Simulation summary

Formula  Space group  Case  Method  Remark  Result
Ir3Ni  P4/mmm  -  PBEsol+DMFT  -  largest persistent d-electron local moment in the paramagnet 0.145 μB; largest instantaneous d-shell moment m_inst 1.060 μB; m*/m_band 1.188
Fe6SnSi  P4/mmm  +3.6% uniaxial strain along [110]  PBEsol+DMFT  -  largest persistent d-electron local moment in the paramagnet 2.423 μB; largest instantaneous d-shell moment m_inst 2.654 μB
PtNi7  P-6m2  -  PBEsol+DMFT  -  largest persistent d-electron local moment in the paramagnet 0.434 μB; largest instantaneous d-shell moment m_inst 1.049 μB; m*/m_band 2.250
Zr2TiPt4Si4  Immm  -2.4% strain applied along the [010] axis  PBEsol+DMFT  -  largest persistent d-electron local moment in the paramagnet 0.205 μB; largest instantaneous d-shell moment m_inst 1.626 μB; m*/m_band 1.096
Ca3In3Sn2VO14  P321  -  PBEsol+DMFT  -  largest persistent d-electron local moment in the paramagnet 0.007 μB; largest instantaneous d-shell moment m_inst 1.444 μB
L12 TiCo3  Pm-3m  biaxially strained by -3% in the (110) plane  PBEsol+DMFT  -  largest persistent d-electron local moment in the paramagnet 0.314 μB; largest instantaneous d-shell moment m_inst 1.617 μB; m*/m_band 1.563
Rb2CaMn2Te4  C2/m  in the unit cell of Cs2CaMn2Te4  PBEsol+DMFT  -  largest persistent d-electron local moment in the paramagnet 4.800 μB; largest instantaneous d-shell moment m_inst 4.822 μB
MnTe2  Cmce  biaxially strained by +1.6% in the (001) plane  PBEsol+DMFT  -  largest persistent d-electron local moment in the paramagnet 3.121 μB; largest instantaneous d-shell moment m_inst 3.351 μB
Mn6CoNi3  P4mm  -  PBEsol+DMFT  -  largest persistent d-electron local moment in the paramagnet 2.243 μB; largest instantaneous d-shell moment m_inst 2.838 μB
MoReSe4  P-6m2  -  PBEsol+DMFT  -  largest persistent d-electron local moment in the paramagnet 0.000 μB; largest instantaneous d-shell moment m_inst 1.761 μB; m*/m_band 1.008
NbPd  P4/nmm  -  PBEsol+DMFT  -  largest persistent d-electron local moment in the paramagnet 0.156 μB; largest instantaneous d-shell moment m_inst 1.760 μB; m*/m_band 1.134
NbSeSH  R3m  -4.5% strain applied along the [11-20] axis  PBEsol+DMFT  -  largest persistent d-electron local moment in the paramagnet 0.000 μB; largest instantaneous d-shell moment m_inst 1.653 μB
Nd2MnRePb2  P-4m2  -  PBEsol+DMFT  -  largest persistent d-electron local moment in the paramagnet 3.272 μB; largest instantaneous d-shell moment m_inst 3.480 μB
Ru3Pd3Al5Sn  Cmm2  biaxially strained by -1% in the (001) plane  PBEsol+DMFT  -  largest persistent d-electron local moment in the paramagnet 0.032 μB; largest instantaneous d-shell moment m_inst 1.366 μB; m*/m_band 1.051
VCrCl4I2  C2/m  -  PBEsol+DMFT  not the ground state  largest persistent d-electron local moment in the paramagnet 3.046 μB; largest instantaneous d-shell moment m_inst 3.232 μB
Zr3NbIn2C2  P3m1  -  PBEsol+DMFT  -  largest persistent d-electron local moment in the paramagnet 0.105 μB; largest instantaneous d-shell moment m_inst 1.708 μB; m*/m_band 1.044